Calculations on the reaction O-H* + PH3 → O-PH2* + H2 on methylated a-SiO2 slab modeling SiOCH, bearing 2.8 Si-CH3 groups and 1.4 OH groups per nm² (1.45 nm² cell, gas at 10 Pa) with transition-state theory on r2SCAN+rVV10 (remark: not checked against measurements; one patch of a glass that a learned potential made; the slab may have a lower form) yield a log10 of the prefactor of desorption of the gaseous product in s⁻¹ (250 °C) of 12.0 and a log10 of the rate constant of desorption of the gaseous product in s⁻¹ (250 °C) of 12.6.